## a-In–Ga–Zn–O with cation ratio In:Ga:Zn = 4:1:1, In atom (bonded to 6 O; 3.88 Å from the defect) at an O vacancy holding two H (charge 0; as two H on metals; the missing O was bonded to 2 In, 1 Ga and 1 Zn; nearest metals Ga at 2.0 Å, In at 2.4 Å, Zn at 2.4 Å, In at 2.5 Å and In at 3.2 Å)
r2SCAN results
remark: not checked against measurements; a learned potential made the glass; with the core hole its sign may differ
initial-state In 1s binding-energy shift (relative to its element's mean in the defect-free film): -0.14 eV
initial-state In 1s binding-energy shift (relative to the same atom without the defect): -0.06 eV

## C in place of one Mo atom 2.3 Å below the stepped Mo(321) surface, C relaxes off the site
rev-vdW-DF2 results
remark: this method missed its lab check on pure metals; a host atom moved far off its site
substitution energy (C taken from gaseous CH4 minus 2 H2, Mo returned to solid Mo): 2.09 eV
segregation energy (from the like site 4.0 Å deep, negative if this site is favored): -1.56 eV

## baddeleyite-type HfO₂, nitrogen interstitial (Nᵢ), total magnetization (μB): 1 for q = -2, 0 for q = -3
HISS + one-dimensional multiphonon theory with HSE06 coupling results
remark: one charge is never the lowest (negative U); the same atoms are lower as another defect; the carrier changes its orbital on the way; the host also self-traps holes; from an extrapolated curve; other routes probably dominate; such values missed their lab check badly, and real capture can be far faster
direct multiphonon capture cross-section at 300 K (hole capture at charge -3): 4.8e-21 cm²

## Ti(OMe)4 adsorbed on bare Si(100), with buckled dimers (p(2×2)), coverage 0.85 per nm², intact
rev-vdW-DF2//r²SCAN+rVV10 results
remark: the same calculation in r2SCAN+rVV10 missed its lab check; counts from the monomer, though the vapour can be largely dimers
adsorption energy (negative if bound): -2.42 eV

## amorphous gallium zinc oxide (Ga:Zn = 1:2 in atomic ratio) with interstitial oxygen, at a site where it rests at charge 0 as a peroxide ion, with O bonded to Zn at 1.97 Å, Ga at 2.21 Å, Zn at 2.24 Å, and O bonded to Zn at 1.93 Å, Zn at 2.00 Å
HISS results
remark: a learned potential made the glass; not checked against measurements, and a related check on crystals missed; a single hole may be bound too weakly; one site in one model
transition level below conduction band (0/-1): 1.19 eV
transition level above valence band (0/-1): 2.50 eV

## gaseous Co3(CO)9Se, from the crystal with space group P-1, 2 formula units per primitive cell
r²SCAN on an unrelaxed geometry taken from a crystal results
energy of the S = 15/2 state relative to the S = 1/2 state: 2078 kJ/mol

## the transition state of the gas-phase reaction MoOCl4 + HOSiH2OSiH2OH → MoO(OSiH2OSiH2OH)Cl3 + HCl, singlet path; path: proton relay through the neighboring OH; second reactant: a molecular model of a pair of neighbouring silanols; surface modeled: silica
ωB97X-D3(BJ) results
Mo-Cl distance (breaking bond): 2.62 Å
Mo-Cl Mayer bond order (breaking bond): 0.66
H-O distance (shorter breaking bond): 1.04 Å
H-O Mayer bond order (shorter breaking bond): 0.73
H-O distance (longer breaking bond): 1.36 Å
H-O Mayer bond order (longer breaking bond): 0.27

## gas-phase dissociative ionization e⁻ + SiH(vinyl) → Si(vinyl)⁺ + H + 2 e⁻
B2GP-PLYP-D3(BJ)//ωB97X-D3(BJ) results
remark: not checked against measurements
thermochemical threshold energy at 0 K: 9.90 eV

## SiCl₂CH₃* → SiClCH₃* + Cl* on Ni/Si-terminated NiSi(111)
rev-vdW-DF2 results
remark: this method missed its lab check
activation barrier from the adsorbed reactant: 0.25 eV

## gas-phase dissociation tBuBr → CH3CBrCH3 + CH3, parent molecule: tert-butyl bromide
r²SCAN-D4//ωB97X-D3(BJ) results
remark: not checked against measurements
bond dissociation energy at 0 K: 3.30 eV

## glassy Al₃O₃N, one He atom, lowest-energy site in one cell, centered 2.26 Å from the nearest atom of the pristine glass, shortest contact He–O 2.33 Å
r²SCAN+rVV10 results
remark: not checked against measurements; a learned potential made the glass
solution energy (from the free gas, negative if bound): 0.47 eV
zero-point correction to the solution energy: 0.07 eV

## hydrogenated amorphous SiCN with 39 atomic percent hydrogen (simulated as Si₃₆N₂₂C₂₈H₅₄), reaction Si-N + H2 → Si-H + H-N of one molecule with one Si-N bond, at one 1.78 Å bond picked as typical, with the attacked Si bonded to 3 N and 1 C, and the leaving N to 3 Si at angles of 120° and 125° to the bond, in the product
r²SCAN+rVV10 results
remark: the glass is a bond-switching model
distance from the attacked Si to the leaving N: 2.94 Å
distance from the attacked Si to the molecule's attacking H: 1.45 Å
distance from the molecule's attacking H to the transferred H: 1.78 Å
distance from the leaving N to the transferred H: 1.02 Å

## Al [Fm3̄m, #225], substitutional Cu on the Al site at the (111) intrinsic stacking fault
r²SCAN (VASP) results
Bader charge of Cu (on the site nearest the fault plane): -0.8 e
shortest Cu-Al distance (on the site nearest the fault plane): 2.724 Å
displacement of Cu off its site (on the site nearest the fault plane): 0.08 Å
Bader charge of Cu (far from the fault): -0.8 e
shortest Cu-Al distance (far from the fault): 2.780 Å
displacement of Cu off its site (far from the fault): 0.00 Å

## bare Ru(0001), reaction Ru(tmm)(CO)3 → C7H5O3Ru* + H* (by C-H scission; Ru(tmm)(CO)3 = tricarbonyl(trimethylenemethane)ruthenium) at a full inhibitor layer of methanethiol (bound by MeSH → CH3S* + ½ H2; 6.3 per nm²), less one molecule per cell,, 1.57 nm² cell
r²SCAN+rVV10 results
remark: an unconfirmed saddle; the inhibitors move aside, over an unknown barrier
Bader charge of the reacting C atom at the transition state: -0.37 e
Bader charge of the reacting H atom at the transition state: -0.04 e

## SiH2Cl2 adsorbed on a free monolayer of WS2, coverage 0.72 per nm², intact
rev-vdW-DF2//r²SCAN+rVV10 results
remark: not checked against measurements
adsorption energy (negative if bound): -0.32 eV

## amorphous In-Zn mixed oxide with a molar In-to-Zn ratio of 5:1, O atom (bonded to 3 In and 1 Zn; 3.80 Å from the defect) at interstitial H (charge +1; as a hydroxyl; nearest metals In at 2.6 Å, In at 2.7 Å, In at 2.9 Å, In at 3.0 Å and In at 3.2 Å)
LAK on r²SCAN geometries results
remark: such values missed their lab check; a learned potential made the glass
quadrupole coupling C_Q of ¹⁷O: -1.90 MHz

## Ca:HfO₂ in the antipolar Pbca phase, 3.12 cation% Ca, with compensating V_O on 1.56% of O sites, +3% biaxial strain relative to the polar phase's (111) plane, lowest-energy orientation for this phase, one Hf₃₁CaO₆₃ SQS cell
HSE06 on r²SCAN+rVV10 geometries results
remark: not checked against measurements
highest filled level relative to the polar Pca21 film's (aligned at the anions): -0.04 eV
lowest empty level relative to the polar Pca21 film's (aligned at the anions): 0.48 eV

## the gas-phase silylation Pt(CH2CHCH2)2 + Si2H6 → Pt(CH2CHCH2)(SiH3) + SiH3CH2CHCH2
transition-state theory with Eckart tunneling on ωB97M-V//ωB97X-D3(BJ) results
remark: not checked against measurements; the pair may be trapped as a complex
log10 of the reaction probability per collision (100 °C, high-pressure limit): -11.5
log10 of the reaction probability per collision (200 °C, high-pressure limit): -10.2
log10 of the reaction probability per collision (300 °C, high-pressure limit): -9.4
log10 of the reaction probability per collision (400 °C, high-pressure limit): -8.8

## gaseous MgF2, name: magnesium difluoride
PBE0-D3(BJ)//ωB97X-D3(BJ) results
vertical ionization energy: 12.87 eV

## amorphous TiO2 with 4.1 OH per nm², reaction Ru(tmm)(CO)3 → Ru(tmm)(CO)2* + CO (Ru(tmm)(CO)3 = tricarbonyl(trimethylenemethane)ruthenium) at a full inhibitor layer of acetylacetone (enol) (bound by Hacac + OH* → C5H7O2* + H2O; 2.0 per nm²), less one molecule per cell,, 1.46 nm² cell, gas at 10 Pa
transition-state theory on optB88-vdW//r²SCAN+rVV10 results
remark: not checked against measurements; one patch of a glass that a learned potential made; with estimated vibrations
Arrhenius activation energy of desorption of the gaseous product (250 °C): 0.30 eV
log10 of the rate constant of desorption of the gaseous product in s⁻¹ (250 °C): 11.4

## amorphous In-Zn mixed oxide with a molar In-to-Zn ratio of 2:1, In atom (neighbours O at 2.05, 2.12, 2.18, 2.29, 2.31 and 2.54 Å; nearest metal In at 3.23 Å; 4.47 Å from the defect) at an O vacancy (charge +1; the missing O was bonded to 4 In; nearest metals In at 1.7 Å, In at 2.4 Å, In at 2.5 Å, In at 2.8 Å and Zn at 3.6 Å)
LAK on r²SCAN geometries results
remark: not checked against measurements; a learned potential made the glass; it may ionize in a larger cell; the isotropic part lacks core polarization; this form is never the stable one in HSE06
isotropic ¹¹⁵In hyperfine coupling: 44.6 MHz
principal ¹¹⁵In hyperfine value (smallest in size): 43.3 MHz
principal ¹¹⁵In hyperfine value (middle in size): 43.7 MHz
principal ¹¹⁵In hyperfine value (largest in size): 46.8 MHz

## SiH(CH₃)₂ + H₂O abstraction channel of the gas-phase SiH₂(CH₃)₂ + OH reaction
CCSD(T)//ωB97X-D3(BJ) results
reaction enthalpy at 298 K: -102.8 kJ/mol

## nitrogen substituting for oxygen in amorphous indium gallium zinc oxide (In:Ga:Zn = 2:3:1), in place of an O atom that was bonded to Ga at 1.87 and 2.04 Å and In at 2.26 and 2.41 Å, Fermi level at the bottom of the conduction band, with 1/2 N₂ and 1/2 O₂ as references
DD-PBE0 results
remark: a learned potential made the glass; not checked against measurements, and a related check on crystals missed; one site in one model; may include the glass's own relaxation
formation energy (charge +1): 6.49 eV
formation energy (charge -1): 3.11 eV

## 4H-SiC (P63mc) with Sn on 1.56% of the Si sites (7.6×10²⁰ cm⁻³), periodic array of neutral dopants, site beside 4 C (hexagonal), at the undoped r2SCAN lattice, a competing form, moved to the site beside 4 C (quasi-cubic), site symmetry 3m
r2SCAN results
remark: not checked against measurements
energy relative to the preferred form with site symmetry 3m: 0.04 eV
mean nearest-neighbor distance of Sn: 2.085 Å
shortest nearest-neighbor distance of Sn: 2.084 Å
longest nearest-neighbor distance of Sn: 2.087 Å
displacement of Sn from the lattice site: 0.01 Å

## gas-phase reaction TiEt4 + H2O → TiEt3(OH) + C2H6
CCSD(T)//PBE0-D3(BJ) results
remark: not checked against measurements; the barrier from the reactants' complex may be much higher
activation enthalpy at 298 K (one step, from separated reactants): 4.8 kJ/mol

## the reaction cyclo[C(CHCH3)CHCHCHCH]* → cyclo[C(CHCH2)CHCHCHCH]* + H* on Ir(211)
r²SCAN+rVV10//rev-vdW-DF2 results
remark: not checked against measurements
reaction energy (each species adsorbed separately): -0.68 eV

## TiO₂ (anatase, 16 f.u.) with 1 of the Ti sites occupied by Sr and 1 of the O sites vacant, minimum-energy configuration among those sampled, fully optimized, Pm symmetry, axes as in undistorted anatase, ordered a ≤ b
r²SCAN+rVV10 results
remark: not checked against measurements; includes local shifts around the defects
mean polar displacement of Ti along a: 0.015 Å
mean polar displacement of Ti along b: 0.000 Å
mean polar displacement of Ti along c: 0.036 Å

## HfO₂ in the monoclinic P21/c phase with cation-site fractions of 12.5% Gd and 6.25% Ce and a compensating O-site vacancy fraction of 3.12%, relaxed lattice parameters and positions (zero stress), one Hf₂₆Gd₄Ce₂O₆₂ SQS, no configurational averaging
LDA results
remark: not checked against measurements
mean optical permittivity: 5.00

## adsorbate-free Cu(111), In atom (in C6H15InN; bonded to 2 C, and to 3 Cu of the surface) of reacted (3-dimethylaminopropyl)dimethylindium (split into C6H15InN (on Cu) and CH3 (on Cu)), adsorbate coverage of 1.14 per nm²
PBEsol ΔSCF on r²SCAN+rVV10 geometries results
remark: its lab check passed, but had no case like this; its calibration, in a metal, may not carry over; other products may be lower
core-level In 3d5/2 binding energy (from the Fermi level, calibrated to one measured line): 443.73 eV

## free-standing (111) slab of monoclinic (P21/c) ZrO₂ with 5 cation layers, adsorbate density 4 HF/49 Å² on each face
r²SCAN+rVV10 results
remark: not checked against measurements; sensitive to the arrangement of H
magnitude of the difference between its faces' vacuum levels: 0.00 eV
change in ionisation energy from the bare film (from the bulk band edge, mean of both faces): 0.66 eV

## the gas-phase dissociative electron attachment e⁻ + CHF2I → CF2I⁻ + H
B2GP-PLYP-D3(BJ)//ωB97X-D3(BJ) results
remark: not checked against measurements
thermochemical threshold energy at 0 K: 1.71 eV

## dissociation of SiHBr₂I⁻ into SiHBr₂ and I⁻ in the gas phase
ωB97M-V//ωB97X-D3(BJ) results
remark: not checked against measurements
dissociation energy at 0 K: 1.27 eV